First-principles data

reaction Co(Me-amd)2(g) + 2/3 Si3H8(g) → CoSi2(s) + 2 CH3CHNCH3(g) + 2 HCN(g) + 11/3 H2(g), Me-amd: N,N'-dimethylacetamidinate / ωB97M(2) with measured sublimation enthalpies and rev-vdW-DF2's formation energy of the solid (remark: the same calculation in ωB97M-V missed its lab check) / ΔH_rxn(298 K) 0.08 eV
reaction Ru(C6H6)(tmm)(g) + 10 HCHO(g) → Ru(s) + 5 C2H2(g) + 10 CO(g) + 11 H2(g), tmm: trimethylenemethane / ωB97M-V with measured sublimation enthalpies (remark: this method missed its lab check) / ΔH_rxn(298 K) 9.00 eV
the reaction MoCp2Cl2(g) + CH3OH(g) → Mo(s) + 2 CpH(g) + CO(g) + 2 HCl(g) / ωB97M(2) with measured sublimation enthalpies (remark: the same calculation in ωB97M-V missed its lab check) / ΔH_rxn(298 K) 2.19 eV
the reaction Co(tmeda)Cl2(g) + 5/3 AlI3(g) → CoAl(s) + 2/3 AlCl3(g) + 1/2 C2H4(g) + 2 HCN(g) + 5/2 I2(g) + 3 CH4(g), tmeda: tetramethylethylenediamine / ωB97M-V with measured sublimation enthalpies and rev-vdW-DF2's formation energy of the solid (remark: this method missed its lab check) / ΔH_rxn(298 K) 4.24 eV
reaction NbH3Cp2(g) + 13/3 SiH2I2(g) → NbSi2(s) + cyclo[CH(SiH3)CHCHCHCH](g) + 5/3 CH3CCH(g) + 4/3 SiI2(g) + 1/2 H2(g) + 6 HI(g) / ωB97M-V with measured sublimation enthalpies and rev-vdW-DF2's formation energy of the solid (remark: this method missed its lab check) / ΔH_rxn(298 K) 6.37 eV
reaction 2 Ru(Me-amd)2(CO)2(g) + 3 SiH3CH3(g) → Ru2Si3(s) + 4 CH3NCCH2(g) + 3/2 C2H2(g) + 4 HCN(g) + 4 CO(g) + 27/2 H2(g), Me-amd: N,N'-dimethylacetamidinate / CCSD(T) with measured sublimation enthalpies and rev-vdW-DF2's formation energy of the solid / ΔH_rxn(298 K) 15.65 eV
reaction Mo((CH3)3CN)2(N(CH3)2)2(g) + 2/3 Si3H8(g) → MoSi2(s) + 2 (CH3)3CNH2(g) + 2 CH3NCH2(g) + 5/3 H2(g) / ωB97M(2) with measured sublimation enthalpies and rev-vdW-DF2's formation energy of the solid (remark: the same calculation in ωB97M-V missed its lab check) / ΔH_rxn(298 K) -1.76 eV
reaction Cu(hfac)(cod)(g) + 3/2 [Al(CH3)2Cl]2(g) + 10 H2(g) → CuAl(s) + 2 Al(CH3)3(g) + cod(g) + CH3CCH(g) + C2H4(g) + 3 HCl(g) + 2 H2O(g) + 6 HF(g), cod: 1,5-cyclooctadiene, hfac: hexafluoroacetylacetonate / ωB97M-V with measured sublimation enthalpies and rev-vdW-DF2's formation energy of the solid (remark: this method missed its lab check) / ΔH_rxn(298 K) 2.74 eV